r²SCAN gives Mg2(BO3)F in Pnma a ΔHf of -3.1 eV per atom.
r²SCAN gives GdPt3 in Pm-3m a ΔHf of -1.0 eV per atom.
r²SCAN predicts that Ru2O5 in C2/m has a ΔHf of -0.9 eV per atom.
r2SCAN+rVV10 predicts that C17H16ClN2O2P in P-1 has a ΔHf of -0.2 eV per atom.
r2SCAN+rVV10 predicts that Rb3LaAc2S6 in C2/m has a ΔHf of -2.2 eV per atom.
r²SCAN predicts that Pd3Sn2 in Ibam has a ΔHf of -0.4 eV per atom.
r²SCAN predicts that VCrIrPt in Pmmm has a ΔHf of -0.5 eV per atom.
r²SCAN gives Y2MnGa3 in P63/mmc a ΔHf of -0.6 eV per atom.